We ran r2SCAN-D4/SMD//B3LYP-D4 on peracetic acid (PAA) oxidation of the Si–Si bond of the Si model cluster SiHF2–SiH3 in aqueous solution (explicit solvation by 3 extra waters, 1 molar etchant, oxidation in more than one elementary step) (remark: this method missed its lab check) and found that its Gibbs energy barrier at 25 °C (largest rise from the reactants or any minimum reached first) is 22.6 kJ/mol and its log10 of the Eyring rate per bond in s⁻¹ (25 °C, 1 mol/L of etchant) is 8.8.

When crystalline SiGe (F-43m) containing 6.25 Bi_Si impurities per hundred Si sites (1.5×10²¹ cm⁻³) (chemically ordered alloy, periodic neutral impurities, r2SCAN lattice of the undoped host, spin-orbit coupling neglected) is calculated with LAK on r2SCAN geometries (remark: the same calculation in HSE06 missed its lab check; the sampled k-points may miss some valleys), the Fermi level above the valence band edge is 1.311 eV.

We ran r2SCAN+rVV10 on Ti-doped t-Hf0.5Zr0.5O2 (P42/nmc, 6.25% Ti on cation sites) (epitaxially strained to the (111) plane of the polar phase at +3% biaxial strain, in its own lowest-energy orientation, single Hf15Zr15Ti2O64 SQS) (remark: not checked against measurements; the tetragonal cell is distorted, and is tetragonal only on average) and found that its mean optical permittivity is 4.91.

When a C atom (in C2H7AlN; bonded to 2 H, C and Al) of the adsorbed product of the step N-AlEt2* + NH3 → N-AlEt(NH2)* + C2H6 (earlier: AlEt3 monomer binds at N-H and loses Et as C2H6) on β-Si3N4(0001) with 6.0 NH2 and 6.0 NH per nm² (coverage 0.67 per nm²) is calculated with PBEsol ΔSCF on r2SCAN+rVV10 geometries (remark: its lab check passed, but had no case like this; the product may have lower forms), the core-level C 1s binding energy (from the vacuum level of the adsorbate-free surface, calibrated to one measured line) is 287.55 eV.